DFT results

According to HISS, an O vacancy near the interface of amorphous Al2O3 on amorphous InGaZn4O7 (3.0 Å into the amorphous Al2O3 from interface 2, at a site bonded to 3 Al) (remark: one site in one model; shallow levels aren't counted; includes a wider rearrangement of the stack; a lower structure may be missing) has a stable charge across the gap of amorphous InGaZn4O7 of 2 e. At the optB88-vdW on rev-vdW-DF2 geometries level, an ordered monolayer of the thiol C11H24OS (R-SH → RS* + H*, R = 11-hydroxyundecyl, H* on a surface anion) on pristine anatase TiO2(101) (2.58 molecules per nm², 1 per cell) (remark: not checked against measurements; protons moved, so the layer isn't quite the equation's product) shows a reaction energy per molecule (from the uncoated surface and the gas, negative if favourable) of -2.20 eV. According to ωB97M-V//ωB97X-D3(BJ), the breakup of the free Bi(SH)2⁻ ion into separated Bi(SH) and SH⁻ fragments (remark: not checked against measurements) has a dissociation energy at 0 K of 1.75 eV. According to r2SCAN+rVV10, the point defect W_Ge in alpha-GeTe (remark: the spin is unsure; this charge state isn't settled) has a local moment on the W atom (charge +1, in its PAW sphere) of 2.35 μB. At the HSE06 ΔSCF on r2SCAN geometries level, the Al_Ga–F_i complex in wurtzite GaN (charge +1, atom: Al with 1 F at 1.79 Å and 3 N at 1.85 to 1.87 Å, part of the defect) (remark: such values missed their lab check, which had only other elements) shows a core-level Al 2p binding-energy shift (relative to Al on Ga's site at charge 0) of 1.05 eV. According to ωB97X-D3(BJ), the gas-phase reaction Al(CH3CH(CH3)O)(CH3)2 + Si(O)(OSiH3)2 → Al(OSi(OSiH3)2(OCH(CH3)2))(CH3)2 (second reactant: a molecular model of a silanone, which is an Si=O; surface modeled: silica) (remark: the new group bends back onto the metal, which a surface may not allow) has a Al-O distance (broken bond, in the product) of 4.06 Å, a Al-O Mayer bond order (broken bond, in the product) of 0.00, a Al-O distance (new bond in the product) of 1.72 Å, a Al-O Mayer bond order (new bond in the product) of 1.01, a Si-O distance (new bond in the product) of 1.63 Å and a Si-O Mayer bond order (new bond in the product) of 1.22. According to LAK + Landauer transport, interstitial H at the Σ11 (113)[1-10] symmetric tilt grain boundary in fluorite CoSi2 (1.07 solute atoms per nm²) (remark: the same calculation in r2SCAN missed its lab check on pure metals' clean boundaries) has a specific resistance added to the clean boundary's of 0.22 fΩ m², a specific resistance of 2.27 fΩ m², a mean electron reflection probability of 64.3 % and a Landauer conductance per area of 0.2836 ×10¹⁵ S/m². At the LDA level, Sc-doped wurtzite GaN with Sc on 50% of cation sites, filling adjacent (0001) planes one after another (stress-free, Ga24Sc24N48 cell, single domain) (remark: not checked against measurements) shows a piezoelectric constant e33 of 1.30 C/m², a piezoelectric constant e31 of -0.42 C/m², a piezoelectric constant e15 of -0.33 C/m² and a piezoelectric constant e31,f of a clamped film of -1.10 C/m².